amorphous phase of CaMgSi2O6, reaction Si-O + H2O → Si-OH + H-O of one molecule with one Si-O bond, at one 1.68 Å bond picked as typical, with the attacked Si bonded to 4 O, and the leaving O to 2 Si and 1 Ca at angles of 89° and 124° to the bond, in the product by r2SCAN+rVV10 (remark: a learned potential made the glass; other bonds change too) => Bader charge of the attacked Si 3.20 e, Bader charge of the leaving O -1.49 e, Bader charge of the molecule's O -1.46 e, Bader charge of the transferred H 0.64 e
non-crystalline In–Ga–Zn oxide with [In]:[Ga]:[Zn] = 1:1:2, Zn atom (bonded to 4 O; 3.21 Å from the defect) at an O vacancy holding two H (charge +2; as one H on metal and a hydroxyl; the missing O was bonded to 3 In and 1 Zn; nearest metals Zn at 1.9 Å, In at 2.0 Å, In at 2.3 Å, In at 2.9 Å and Zn at 3.7 Å) by DFT-r2SCAN (remark: not checked against measurements; a learned potential made the glass; without the cell's charged background, about 0.2 eV higher per unit of positive charge; with the core hole its sign may differ) => initial-state Zn 1s binding-energy shift (relative to its element's mean in the defect-free film) -0.21 eV, initial-state Zn 1s binding-energy shift (relative to the same atom without the defect) 0.20 eV
a-HfO2 (initially 6.7 OH/nm²) with 3.3 OH/nm² replaced by Cl, lateral cell area of 1.20 nm² by HSE06//r2SCAN+rVV10 (remark: a rebuilt layer, which a real surface needn't reach; one patch of a glass that a learned potential made) => shift of the vacuum level from the unmodified surface (against the potential deep in the slab) 1.42 eV
cubic SrBi3 in Pm-3m by RPBE (remark: without dispersion, so weakly bound layers or chains may lie too far apart) => lattice constant a 5.139 Å; vs experiment: a = 5.042 Å (L1_2)
second transition state in the aqueous cleavage of the Si-Si bond of Si(SiH3)2(OH)-SiH3 (a cluster model of silicon) by water (helped by F⁻), 3 further explicit waters, etchant at 1 mol/L, direct path with no adduct; at this point: H transfer by ωB97M-V/SMD//B3LYP-D4 => intrinsic atomic orbital charge on the central Si 1.05 e, intrinsic atomic orbital charge on the leaving Si -0.02 e
bare TiN(100), reaction HfCl4 → HfCl3* + Cl* at a full inhibitor layer of acetylacetone (enol) (bound by Hacac → C5H7O2* + ½ H2; 3.4 per nm²), 1.78 nm² cell by optB88-vdW//r2SCAN+rVV10 (remark: not checked against measurements; from a constrained structure, not a true saddle) => transition-state energy (relative to the separated reactants) 0.38 eV, activation barrier (from the adsorbed state) 0.89 eV, shift of the transition-state energy by the inhibitor (inhibited less uninhibited surface, each at its best site) 2.22 eV
F on O's site in amorphous InGaZnO4 of low density (5.53 g/cm³), at an O site originally bonded to Ga at 1.83 Å, Zn at 1.98 Å, In at 2.16 Å, Zn at 2.49 Å by HISS (remark: a learned potential made the glass; not checked against measurements; one site in one model; in a larger cell the conduction band may take its electrons) => transition level below conduction band (+1/-1) -0.55 eV
reaction of Si(OH)3(CH3) with H2O in water to give CH4 and Si(OH)4, undissociated solutes at 1 mol L⁻¹ in pure water, no explicit solvent molecules by ωB97M-V/C-PCM//B3LYP-D4 (remark: checked against only a few measurements) => Gibbs energy of reaction at 25 °C -107.6 kJ/mol
a-SiO2 (4.1 OH/nm²), band of the antisymmetric C-H stretch of CH3 bonded to N (the 2nd highest in wavenumber of 3 such; one mode per cell) at the reacting site after the step O-H* + O-Hf(C5H5)(NMe2)2* → (O)2Hf(C5H5)(NMe2)* + HNMe2 (earlier: HfCp(NMe2)3 binds at O-H and loses NMe2 as HNMe2), lateral cell size 1.5 nm² by DFT-PBEsol (remark: not checked against measurements; one small patch, and a learned potential made the glass; the product may have lower forms; rough, from few k-points) => infrared intensity (per cell, summed over both in-plane directions) 17 km/mol
cubic Pt in Fm-3m, freestanding (111) thin film (t = 1.13 nm), 5-atomic-layer-thick film by DFT-PBEsol => relaxed interlayer spacing (layers 1 and 2 from the top) 2.274 Å, relaxed interlayer spacing (layers 2 and 3 from the top) 2.237 Å, relaxed interlayer spacing (layers 3 and 4 from the top) 2.237 Å
gaseous SiHClBrI⁺, doublet, cation of: bromochloroiodosilane by ωB97X-D3(BJ) => zero-point energy 0.347 eV, lowest harmonic wavenumber 104 cm-1, highest harmonic wavenumber 2367 cm-1
180° (010) wall between ferroelectric domains of Pca21 orthorhombic ZrO2, tetragonal distortion pattern preserved, polar layers aligned, strain perpendicular to the polar axis of 0% along a and -1.5% along b by r2SCAN+rVV10 => mean bond length of Zr (inside a domain) 2.154 Å, mean bond length of Zr (at the wall) 2.234 Å, mean bond length of Zr (at the moving wall's transition state) 2.174 Å
gaseous Mg(SH)2⁻, doublet, anion of: bis(sulfanyl)magnesium by ωB97X-D3(BJ) => Hirshfeld charge on the Mg atom -0.02 e, Hirshfeld charge on each sulfanyl ligand -0.49 e, Hirshfeld spin population on the Mg atom 0.85, Hirshfeld spin population on each sulfanyl ligand 0.08
cubic Cu in Fm-3m, S in an interstitial position by RPBE + defect scattering theory => residual resistivity in the dilute limit 9.86 μΩ cm per at.%
gas-phase reaction Ti(NMe2)3(NEt2) → TiH(NMe2)3 + EtN=CHMe by PBE0-D3(BJ) (remark: not checked against measurements) => reaction enthalpy at 298 K 177.1 kJ/mol, reaction entropy at 298 K and 1 bar 177 J/(mol K)
electron-induced heterolytic cleavage SiOClBr → SiClBr⁺ + O⁻ in the gas phase by r2SCAN-D4//ωB97X-D3(BJ) (remark: not checked against measurements) => thermochemical threshold energy at 0 K 13.28 eV